Relaxed structures from a DFT study of a Ga vacancy near the interface of HfO2 on GaN(0001)

They can include metastable forms and reference structures, such as a clean host or a free molecule. Learned potentials proposed many of the starting structures, and made any amorphous part.

A periodic cell (Ga149H8Hf72N150O146, charge -1, net moment 2 μB), relaxed in HSE06:
525
Lattice="11.037 11.47 0 -11.92 11.47 0 0.3635 -0.1144 23.3649" pbc="T T T"
N -2.529 2.595 0.087
N 2.568 3.97 0.113
N -6.583 6.378 0.117
N 4.893 6.38 0.124
N 1.834 7.02 0.14
N -1.233 7.871 0.108
N -10.483 10.25 0.118
N 0.991 10.25 0.122
N -5.199 11.888 0.087
N 6.28 11.889 0.095
N -2.967 14.068 0.09
N -6.142 14.839 0.086
N 5.342 14.836 0.087
N 2.13 15.443 0.118
N 1.399 18.493 0.147
N -1.667 19.339 0.099
N 0.57 1.583 0.194
N -0.501 4.719 0.155
N -4.482 8.632 0.216
N 6.997 8.632 0.21
N -7.311 9.342 0.22
N 4.164 9.341 0.222
N 0.128 13.052 0.198
N -0.94 16.189 0.162
N -3.47 5.633 0.279
N -2.149 10.922 0.338
N 9.331 10.922 0.335
N -3.909 17.103 0.274
N -8.252 12.443 0.369
N 3.225 12.444 0.369
Ga 4.373 4.563 0.718
Ga 0.554 8.424 0.705
Ga -2.665 9.075 0.733
Ga 3.936 16.033 0.718
Ga 0.115 19.896 0.702
Ga -3.101 20.543 0.721
Ga -0.746 2.906 0.822
Ga 1.262 5.256 0.798
Ga -1.644 6.104 0.83
Ga -5.639 10.073 0.847
Ga 5.839 10.075 0.845
Ga -8.681 10.591 0.767
Ga 2.794 10.592 0.769
Ga -3.436 12.311 0.79
Ga 8.044 12.31 0.793
Ga -1.185 14.377 0.827
Ga -4.373 15.253 0.779
Ga 7.109 15.253 0.784
Ga 0.824 16.729 0.802
Ga -2.083 17.576 0.827
Ga -4.849 6.856 0.947
Ga 3.551 7.601 0.89
Ga -6.529 13.089 0.873
Ga 4.949 13.089 0.878
Ga -9.674 13.666 0.897
Ga 1.805 13.668 0.899
Ga -5.288 18.326 0.944
Ga 3.121 19.074 0.889
Ga -11.813 11.381 0.992
Ga -0.338 11.379 0.997
N 4.445 4.569 2.718
N 0.514 8.388 2.707
N -2.596 9.132 2.731
N 4.005 16.04 2.72
N 0.074 19.858 2.708
N -3.035 20.602 2.723
N -0.8 2.999 2.792
N -3.901 3.811 2.758
N 1.357 5.314 2.759
N -1.7 6.098 2.783
N 3.577 7.616 2.817
N -5.651 9.972 2.801
N 5.827 9.973 2.798
N -8.747 10.662 2.761
N 2.73 10.663 2.762
N -3.45 12.229 2.757
N 8.029 12.229 2.758
N -6.54 13.004 2.805
N 4.938 13.007 2.808
N -9.65 13.722 2.832
N 1.828 13.724 2.835
N -1.24 14.468 2.795
N -4.342 15.28 2.752
N 0.919 16.783 2.765
N -2.139 17.568 2.781
N -5.253 18.321 2.848
N 3.14 19.086 2.818
N -4.812 6.851 2.851
N -0.375 11.41 2.892
N -0.814 22.88 2.888
Ga -2.574 2.533 3.413
Ga 2.695 4.055 3.398
Ga -0.392 4.798 3.414
Ga -3.455 5.585 3.432
Ga 4.888 6.329 3.424
Ga 1.796 7.1 3.399
Ga -1.252 7.89 3.387
Ga -4.346 8.66 3.414
Ga 7.133 8.663 3.404
Ga -7.419 9.413 3.403
Ga 4.057 9.413 3.402
Ga -10.494 10.135 3.425
Ga 0.982 10.133 3.427
Ga -2.169 10.908 3.418
Ga 9.311 10.908 3.412
Ga -5.206 11.738 3.43
Ga 6.272 11.74 3.429
Ga -8.31 12.444 3.407
Ga 3.168 12.444 3.409
Ga -3.016 14.001 3.411
Ga -6.121 14.8 3.388
Ga 5.358 14.801 3.396
Ga 2.258 15.525 3.403
Ga -0.832 16.267 3.411
Ga -3.897 17.052 3.423
Ga 4.449 17.799 3.429
Ga 1.359 18.571 3.397
Ga -1.693 19.361 3.381
Ga 0.506 1.745 3.464
Ga 0.065 13.213 3.467
N -6.109 14.772 5.342
N 0.5 1.758 5.403
N 2.704 4.059 5.353
N -0.383 4.815 5.375
N -3.461 5.589 5.382
N 4.913 6.347 5.37
N 1.814 7.107 5.357
N -1.258 7.881 5.355
N -4.343 8.643 5.37
N 7.138 8.646 5.357
N -7.428 9.4 5.361
N 4.049 9.4 5.361
N 0.955 10.153 5.377
N -2.151 10.921 5.371
N 9.328 10.922 5.366
N -5.213 11.704 5.372
N 6.265 11.707 5.37
N -8.315 12.455 5.358
N 3.164 12.456 5.359
N 0.06 13.226 5.406
N -3.017 13.993 5.375
N 8.462 13.994 5.376
N 5.367 14.775 5.351
N 2.268 15.529 5.364
N -0.824 16.282 5.375
N -3.9 17.055 5.373
N 4.473 17.818 5.375
N 1.375 18.577 5.362
N -1.7 19.352 5.352
N 0.516 21.624 5.379
Ga 2.278 2.267 5.981
Ga -0.815 3.043 6.035
Ga 4.474 4.558 5.973
Ga 1.38 5.331 6.016
Ga -1.692 6.103 6.017
Ga -4.795 6.865 6.007
Ga 6.687 6.867 5.987
Ga 3.577 7.621 5.993
Ga 0.499 8.375 6.027
Ga -2.581 9.143 6.026
Ga 8.896 9.146 6.017
Ga -5.666 9.915 5.999
Ga 5.814 9.917 5.99
Ga -8.752 10.671 5.994
Ga 2.72 10.671 5.991
Ga -0.38 11.428 6.001
Ga 11.098 11.433 5.993
Ga -3.453 12.203 6.016
Ga 8.025 12.206 6.013
Ga -6.545 12.976 5.967
Ga 4.932 12.977 5.971
Ga 1.838 13.733 5.984
Ga -1.257 14.507 6.033
Ga -4.344 15.27 5.993
Ga 7.137 15.272 5.997
Ga 4.037 16.037 5.992
Ga 0.939 16.797 6.006
Ga -2.135 17.571 6.006
Ga 3.144 19.093 5.996
Ga 0.057 19.847 6.013
N 2.281 2.265 7.926
N 4.486 4.55 7.908
N 6.691 6.875 7.941
N -5.674 9.906 7.947
N 5.81 9.907 7.936
N -8.759 10.673 7.94
N 2.713 10.673 7.934
N 11.097 11.45 7.945
N -6.534 12.957 7.906
N 4.941 12.959 7.912
N 1.84 13.734 7.929
N -4.336 15.268 7.947
N 7.144 15.266 7.948
N 4.049 16.036 7.934
N -0.806 3.048 8.005
N 1.388 5.331 7.969
N -1.696 6.102 7.977
N -4.8 6.869 7.966
N 3.58 7.616 7.957
N 0.492 8.383 7.971
N -2.583 9.152 7.981
N 8.896 9.153 7.975
N -0.381 11.45 7.952
N -3.451 12.192 7.968
N 8.027 12.192 7.965
N -1.249 14.514 8.006
N 0.941 16.799 7.973
N -2.139 17.57 7.969
N 3.141 19.092 7.958
N 0.049 19.85 7.971
Ga 2.724 4.051 8.545
Ga 4.908 6.344 8.523
Ga -8.301 12.468 8.534
Ga 3.176 12.46 8.542
Ga -6.115 14.738 8.53
Ga 5.367 14.738 8.536
Ga 2.289 15.513 8.544
Ga 0.532 1.75 8.589
Ga -3.468 5.593 8.584
Ga -4.348 8.656 8.631
Ga 7.127 8.657 8.621
Ga -7.432 9.405 8.59
Ga 4.039 9.391 8.552
Ga 0.94 10.171 8.572
Ga -2.122 10.923 8.639
Ga 9.356 10.927 8.631
Ga -5.228 11.68 8.579
Ga 6.25 11.681 8.581
Ga 0.092 13.214 8.595
Ga -3.028 13.973 8.582
Ga 8.455 13.975 8.581
Ga -0.823 16.313 8.634
Ga -3.915 17.065 8.577
Ga 4.469 17.821 8.592
Ga 1.381 18.588 8.601
Ga -1.72 19.349 8.636
Ga 0.502 21.652 8.558
Ga -0.37 4.853 8.652
Ga 1.821 7.121 8.685
Ga -1.269 7.882 8.659
N 5.103 6.143 10.431
N 2.754 4.032 10.485
N -3.501 5.583 10.531
N -7.452 9.413 10.545
N 4.1 9.644 10.471
N 0.923 10.193 10.508
N -5.219 11.659 10.524
N 6.267 11.676 10.527
N -8.281 12.475 10.458
N 3.194 12.482 10.467
N -6.098 14.693 10.457
N 5.372 14.717 10.461
N 2.322 15.508 10.479
N -3.921 17.055 10.528
N 0.495 21.667 10.492
N 0.561 1.758 10.56
N 1.721 7.104 10.576
N -1.311 7.893 10.611
N -4.371 8.671 10.581
N 7.132 8.678 10.579
N -2.104 10.937 10.601
N 9.383 10.936 10.595
N 0.122 13.232 10.567
N -3.029 13.955 10.553
N 8.45 13.952 10.55
N -0.811 16.323 10.645
N 4.438 17.821 10.557
N 1.36 18.587 10.582
N -1.723 19.349 10.594
N -0.378 4.842 10.653
Ga -4.373 15.256 11.048
Ga 7.107 15.254 11.049
Ga 2.357 2.265 11.122
Ga -0.804 3.031 11.066
Ga 4.505 4.459 11.136
Ga 1.491 5.336 11.131
Ga -4.807 6.888 11.141
Ga 0.495 8.416 11.133
Ga -8.772 10.716 11.079
Ga 2.661 10.726 11.111
Ga 1.921 13.743 11.129
Ga -1.246 14.494 11.069
Ga 4.086 15.994 11.116
Ga 1.029 16.751 11.128
Ga 0.034 19.92 11.112
Ga 6.713 6.912 11.171
Ga 11.142 11.451 11.248
Ga -3.48 12.138 11.159
Ga 8.01 12.145 11.16
Ga -6.524 12.936 11.158
Ga 4.951 12.954 11.168
Ga 3.127 19.122 11.185
Ga -1.765 6.123 11.29
Ga -2.605 9.156 11.34
Ga 8.899 9.163 11.33
Ga -5.707 9.928 11.259
Ga 5.824 9.941 11.293
Ga -0.348 11.441 11.26
Ga -2.202 17.59 11.293
O -0.884 2.782 12.915
H 8.86 9.249 12.885
H -2.672 9.278 12.893
O -8.977 11.028 12.861
O 2.498 11.051 12.888
O -1.326 14.265 12.917
O -4.412 15.175 12.919
O 7.064 15.151 12.919
O 4.351 15.7 12.942
O 1.608 16.751 12.94
O 2.493 2.386 13.017
O 2.067 5.279 12.967
O -5.08 6.895 12.982
O 6.357 6.908 12.977
O 0.559 8.639 13.024
O -6.553 12.733 12.961
O 4.922 12.745 12.97
O 2.052 13.881 13.021
O -7.136 15.685 12.957
O 0.191 20.104 12.983
O 0.333 0.088 13.118
O -2.233 6.236 13.063
O -5.838 9.92 13.118
O 5.684 9.951 13.129
O -0.102 11.561 13.126
O -3.619 12.095 13.079
O 7.872 12.087 13.079
O -2.661 17.735 13.061
O 2.95 19.337 13.069
O 3.257 8.127 13.459
Hf 1.601 7.099 13.859
Hf 8.372 13.947 13.891
Hf -3.112 13.955 13.888
Hf 1.092 18.528 13.888
Hf 0.692 1.942 13.984
Hf 0.253 13.398 13.986
Hf -5.041 5.104 14.09
Hf -5.514 16.591 14.077
Hf -6.34 8.04 14.178
Hf 5.063 8.063 14.193
Hf -8.01 12.304 14.165
Hf 3.474 12.307 14.188
Hf 3.317 4.368 14.348
Hf -10.256 10.213 14.33
Hf 1.256 10.168 14.338
Hf 2.892 15.82 14.329
O 4.673 6.046 14.606
Hf -4.608 11.098 14.6
Hf 6.872 11.096 14.603
O 4.259 17.505 14.612
O -0.045 5.997 14.717
O -0.485 17.477 14.685
O -2.49 4.105 15.036
Hf -2.033 6.196 14.994
O -4.677 9.025 14.982
O 6.767 9.047 15.023
O -2.919 15.579 15.039
Hf -2.498 17.675 15.002
O -10.051 12.28 15.144
O 1.48 3.417 15.209
O -8.402 10.469 15.166
O 3.086 10.495 15.216
O 1.445 12.305 15.162
O 1.03 14.901 15.196
O -1.02 1.837 15.358
O -1.467 13.318 15.358
O 1.971 17.396 15.418
O 2.395 5.929 15.454
O 1.392 8.277 15.538
O -6.354 11.859 15.543
O -4.189 13.194 15.485
O 7.309 13.199 15.502
O -7.948 13.999 15.458
O 3.533 14.02 15.454
O -4.493 17.765 15.547
O 1.003 19.77 15.467
O -4.049 6.299 15.556
O 5.142 11.873 15.561
O -0.15 10.197 15.785
O -5.911 15.574 15.77
O 5.587 15.569 15.783
O -0.601 21.643 15.794
O 8.535 10.75 15.869
O -2.951 10.756 15.864
O -7.198 8.389 16.103
O -1.805 7.96 16.222
O 4.291 8.411 16.194
O -2.24 19.429 16.22
Hf 0.683 4.975 16.331
Hf 0.251 16.437 16.323
Hf -3.645 8.887 16.656
Hf 7.827 8.896 16.668
Hf -1.208 11.665 16.671
Hf 10.272 11.661 16.676
Hf -5.915 13.705 16.685
Hf 5.586 13.71 16.704
Hf -2.106 3.149 16.883
O -1.538 5.263 16.869
Hf -7.293 10.395 16.856
Hf 4.209 10.417 16.886
Hf -2.549 14.627 16.886
O -1.952 16.76 16.852
Hf 2.968 7.161 17.007
Hf -9.4 13.699 17.04
Hf 2.087 13.694 17.037
Hf 2.54 18.602 17
Hf -0.015 8.6 17.146
O -5.257 10.169 17.151
O 6.239 10.183 17.196
Hf -0.449 20.065 17.159
O 4.649 5.875 17.314
O 4.217 17.349 17.319
O 2.423 4.347 17.37
Hf -4.785 5.475 17.413
O 1.988 15.829 17.353
Hf -5.247 16.941 17.404
O 0.843 1.214 17.546
O 0.394 12.716 17.546
O 0.297 18.085 17.49
O -0.111 3.609 17.601
O 0.655 6.588 17.568
O -4.381 14.933 17.557
O 7.104 14.925 17.581
O -0.562 15.125 17.639
O -8.372 11.997 17.706
O 3.097 12.006 17.735
O -4.547 7.513 17.89
O 6.925 7.504 17.89
O 2.023 8.896 17.902
O 1.625 20.377 17.856
O -2.117 12.935 18.028
O 9.363 12.918 18.035
O -7.496 14.307 18.101
O 3.985 14.309 18.104
O -0.854 10.218 18.179
O -1.295 21.671 18.186
O -5.808 12.403 18.343
O 5.667 12.401 18.361
O -3.282 9.599 18.671
O 8.197 9.582 18.691
Hf 3.826 4.749 18.79
O -3.084 5.79 18.842
Hf 3.389 16.211 18.794
O -3.515 17.263 18.833
Hf -1.107 5.637 18.857
O -7.064 9.86 18.854
O 4.402 9.884 18.887
Hf -1.552 17.083 18.861
O 3.062 6.726 19.077
O 2.621 18.195 19.072
O -1.478 19.109 19.122
Hf 0.047 2.268 19.188
O -1.152 7.662 19.154
Hf -5.104 10.579 19.169
Hf 6.379 10.579 19.202
Hf -0.395 13.748 19.197
O -6.051 16.322 19.238
O 5.425 16.325 19.243
O 2.132 2.72 19.33
O 1.68 14.239 19.334
Hf -7.583 12.634 19.603
Hf 3.906 12.633 19.622
O -1.389 3.738 19.651
Hf -3.54 7.609 19.7
Hf -8.626 8.925 19.713
Hf 2.84 8.934 19.734
O -1.853 15.193 19.666
Hf -4.015 19.063 19.712
Hf -1.833 10.491 19.949
Hf 9.648 10.482 19.954
O -0.07 0.564 20.302
O -0.518 12.046 20.306
O -5.037 8.922 20.429
O 6.429 8.91 20.442
O -9.154 10.699 20.366
O 2.328 10.704 20.4
O 7.923 11.649 20.449
O -3.56 11.654 20.432
O -6.204 11.545 20.738
O -6.369 13.984 20.69
O 5.121 13.993 20.698
O 1.361 5.103 20.763
O 1.327 7.883 20.848
O 5.284 11.555 20.764
O 0.911 16.605 20.795
O 0.915 19.373 20.858
O 3.906 4.709 20.95
O -2.456 8.779 21.027
O 3.463 16.186 20.951
O -2.879 20.208 20.995
O -1.403 5.904 21.09
O -7.471 7.931 21.129
O 3.989 7.923 21.142
Hf -5.764 15.885 21.142
Hf 5.726 15.899 21.144
O -1.859 17.37 21.08
O -4.577 6.473 21.179
O -0.321 9.881 21.249
O -5.036 17.932 21.182
O 0.201 2.84 21.296
Hf -0.663 7.848 21.31
O -8.96 12.943 21.332
O 2.513 12.96 21.328
O -0.243 14.321 21.303
O -3.99 14.887 21.287
O 7.5 14.901 21.283
Hf -1.078 19.299 21.292
O -0.769 21.34 21.256
Hf 2.144 3.335 21.428
Hf 2.623 6.437 21.423
Hf 1.699 14.825 21.43
Hf 2.202 17.919 21.437
Hf -4.827 12.818 21.5
Hf 6.662 12.833 21.517
Hf -10.481 11.415 21.614
Hf 0.989 11.43 21.627
Hf -1.47 3.933 21.677
Hf -1.923 15.398 21.689
Hf -5.685 8.027 22.053
Hf 5.772 8.018 22.07
H -3.648 17.226 22.65
H -3.206 5.753 22.654
H -1.68 10.797 22.694
H 9.803 10.808 22.692
H -7.944 12.433 22.717
H 3.536 12.435 22.717
